1. cubic AlGa4CuO8 [F-43m, cubic], point defect Va_Ga^0, 28-atom host supercell: r2SCAN+rVV10 (remark: doubtful: a missing or small moment may come from starting with too little spin, or none) average DOS within approximately ±0.4 eV of the Fermi level 0.411 states/eV per atom
2. rhombohedral Zn3RuCa2 [R-3m, rhombohedral], point defect Na_Ca, site fraction 1/8: optB86b-vdW average DOS within approximately ±0.4 eV of the Fermi level 0.478 states/eV per atom